First-principles data

| Crystal | Symmetry | Case | Method | Remark | Bulk modulus [GPa] |
|---|---|---|---|---|---|
| V₅CrFe₄ | P4/mmm, #123 | - | GGA-PBEsol | doubtful | 242 |
| Ag₂TiCl₆ | R3̄, #148 | on the lattice of Ag2ZrCl6 | PET-MAD-S 1.6+D3(BJ) (machine-learned potential) | - | 12 |
| AuRh7 | Fm-3m | - | HSE | - | 266 |
| Mo₃Fe | Pm3̄n, #223 | on the lattice of V3Fe | HISS | - | 564 |
| Zr₂PdS₆ | P1̄, #2 | - | SevenNet-0+D3(BJ) (machine-learned potential) | doubtful: it relaxed to a cell whose proportions differ from the given one's by over 8% | 55 |
| BeTiIrAl | F-43m | - | B1WC | - | 200 |
| C₅H₅FIN | P2₁/m, #11 | - | PET-MAD-S 1.6+D3(BJ) (machine-learned potential) | doubtful: it relaxed to a cell whose proportions differ from the given one's by over 8% | 10 |
| KLaZr₂O₆ | P4/mmm, #123 | - | r²SCAN | - | 169 |
| V₂CoPd₉ | P4/mmm, #123 | - | PET-OMat-S (machine-learned potential) | - | 165 |
| strontium hexafluoroplumbate(IV) | R3̄, #148 | - | GGA-PBEsol | - | 45 |
| ordered CaSe₀.₂₅Te₀.₇₅ | Cmmm, #65 | - | GGA-PBEsol | - | 43 |
| W₂P₃ | C2/m, #12 | - | PET-OMAD-S (machine-learned potential) | - | 147 |
| NiWSb₂ | P6₃/mmc, #194 | - | r²SCAN | - | 138 |
| La2MnPd3P4 | P-4m2 | - | SevenNet-0 (machine-learned potential) | not the ground state | 88 |
| Mg₃Cd₂BeSe₆ | P3m1, #156 | - | SG4 | - | 52 |
| Hg6S4SeTe | Cm | - | Stillinger-Weber (force field) | - | 60 |
| Fe₅PdNi₆ | Immm, #71 | - | EAM (force field) | - | 143 |
| Sr₄SbAsBr₂ | I4̄m2, #119 | - | SOGGA | - | 30 |
| W₆PtAl | Pm3̄, #200 | - | r²SCAN | - | 297 |
| W2Co3Cu | R-3m | - | HSE | - | 240 |
| ordered SrSe₀.₈Te₀.₂ | I4/m, #87 | - | r²SCAN | - | 42 |
| MnGeBr₄ | C2/m, #12 | - | r2SCAN+rVV10 | - | 21 |
| Zn₂AuAl | P4/mmm, #123 | - | GGA-PBEsol | - | 107 |
| MnCu2Sn | I4/mmm | - | MACE-MPA-0 (machine-learned potential) | not the ground state | 96 |
| Sr₄CuAuBi₂ | P4/mmm, #123 | - | GGA-PBEsol | - | 38 |
| Pt₄Au₃Sn | I4/mmm, #139 | - | MACE-MPA-0 (machine-learned potential) | - | 172 |
| LiHg₂AlSe₄ | I4̄, #82 | - | SevenNet-l3i5 (machine-learned potential) | - | 36 |
| Sc2CoGa2 | Amm2 | - | MACE-MPA-0 (machine-learned potential) | - | 82 |
| CdPb₄S₅ | I4/mmm, #139 | - | MACE-MPA-0 (machine-learned potential) | - | 40 |
| Hf₄MoN₄ | I4/m, #87 | on the lattice of Hf4ZrN4 | GGA-PBEsol | - | 202 |
| Pt₃Mg | I4/mmm, #139 | - | MACE-MPA-0 (machine-learned potential) | - | 162 |
| Sr₂TeCl₂ | R3̄m, #166 | - | vdW-DF-cx | - | 28 |